First-principles data

With optB88-vdW, we obtain for Ag1 Ba1 Na1 Se4 Sn1 (space group I-4) (remark: doubtful: it includes the strain energy of another functional's geometry) an enthalpy of formation of -0.96 eV atom⁻¹. Calculations on Mg2SeTe (space group P3m1) with LAK yield an enthalpy of formation of -1.17 eV atom⁻¹. Calculations on intermetallic Ni4CuAl3 (space group P4/mmm) with TM (remark: doubtful: it includes the strain energy of another functional's geometry) yield an enthalpy of formation of -0.50 eV atom⁻¹. With r2SCAN meta-GGA, we obtain for barium strontium aluminum arsenide (Ba2SrAl2As4) (space group C2/m) an enthalpy of formation of -1.16 eV atom⁻¹. Calculations on TiNb2GaC3 (space group R3m) with HSE06 hybrid DFT (remark: doubtful: it includes the strain energy of another functional's geometry) yield an enthalpy of formation of -0.15 eV atom⁻¹. With DFT (PBEsol), we obtain for intermetallic TaAu (space group P4/nmm) an enthalpy of formation of -0.10 eV atom⁻¹. With HSE06 hybrid DFT, we obtain for aluminum vanadium oxide (AlV3O6) (space group R3) (remark: not the ground state) an enthalpy of formation of -2.85 eV atom⁻¹. With r2SCAN+rVV10, we obtain for Ag1 Br1 Ca1 Se1 (space group R-3m) an enthalpy of formation of -1.55 eV atom⁻¹. With DFT (PBEsol), we obtain for Cs1 I6 Sb1 (space group R-3m) an enthalpy of formation of -0.72 eV atom⁻¹. Calculations on Ag2 B1 Ga1 O4 (space group I-4) with RPA@r2SCAN yield an enthalpy of formation of -1.50 eV atom⁻¹. With r2SCAN meta-GGA, we obtain for YZn2Ga (space group Amm2) an enthalpy of formation of -0.50 eV atom⁻¹. Calculations on intermetallic MnFePt2Ni4 (space group C222) with AM05 (remark: doubtful: it includes the strain energy of another functional's geometry) yield an enthalpy of formation of -0.13 eV atom⁻¹. Calculations on LaRhSiN (space group P4/nmm) with r2SCAN meta-GGA yield an enthalpy of formation of -1.41 eV atom⁻¹. With MS-PBEl, we obtain for intermetallic HfTiLi (space group P4/nmm) an enthalpy of formation of 0.19 eV atom⁻¹. Calculations on strontium palladium copper arsenide (Sr2PdCuAs2) (space group P-6m2) with PET-MAD-S 1.6 (machine-learned potential) yield an enthalpy of formation of -1.02 eV atom⁻¹. With vdW-DF3-opt1, we obtain for intermetallic Mo3Ag (space group Cmmm) an enthalpy of formation of 0.23 eV atom⁻¹. With PET-OMat-S (machine-learned potential), we obtain for Cl6 Si1 Tl2 (space group Fm-3m) an enthalpy of formation of -1.26 eV atom⁻¹. With r2SCAN+rVV10, we obtain for barium aluminum zirconium oxide (BaAl2ZrO6) (space group P-3m1) an enthalpy of formation of -3.14 eV atom⁻¹. With vdW-DF, we obtain for barium iron niobium oxide (Ba3FeNb2O9) (space group P-3m1) (remark: doubtful: it includes the strain energy of another functional's geometry) an enthalpy of formation of -3.03 eV atom⁻¹. Calculations on Cl1 Cs5 F4 (space group C2/m) with DFT-LDA yield an enthalpy of formation of -2.96 eV atom⁻¹. Calculations on Mg1 O6 Si1 Y2 (space group R-3) with BEEF-vdW yield an enthalpy of formation of -3.20 eV atom⁻¹. In experiments on ZrTiO4 (Pbcn), the formation enthalpy is -2024.1 kJ/mol (298 K). Calculations on ordered Ti0.5Zr0.5O2 (space group Pmc21) with WC (remark: doubtful: it includes the strain energy of another functional's geometry) yield an enthalpy of formation of -3.19 eV atom⁻¹. With r2SCAN meta-GGA, we obtain for intermetallic CoCu3Al2 (space group Cmmm) an enthalpy of formation of -0.15 eV atom⁻¹. With SOGGA11, we obtain for As3 Ga1 In3 P1 (space group Amm2) an enthalpy of formation of -0.17 eV atom⁻¹.